Calculated properties

## hydroxylated (0001) slab of wurtzite ZnO (bridging OH: 5.6 nm⁻²), surface Zn atom (bonded to 4 O, and to Cl of the adsorbate; 1.1 Å below the adsorbate-free surface's top heavy atom) beside intact adsorbed HfCl4, adsorbed at a surface density of 0.92 × 10¹⁴ per cm²
r²SCAN ΔSCF on r²SCAN+rVV10 geometries results
remark: its lab check passed, but had no case like this; the slab has an unscreened polarization field; the slab's own field lowers the top's lines by roughly 0.2 eV against the substrate's; a bond of the surface opens
core-level Zn 2p3/2 binding-energy shift (relative to the substrate's own line): 0.35 eV
initial-state part of the Zn 2p3/2 shift (relative to the substrate's own line): 0.12 eV